First-principles data

β-phase Si3N4(0001) with 6.0 nm⁻² NH2 and 6.0 nm⁻² NH, with 6.0 nm⁻² NH2 exchanged for F, 1.50 nm² cell
functional: HSE06//r²SCAN+rVV10
shift of the vacuum level from the unmodified surface, relative to the potential deep in the slab: 2.11 eV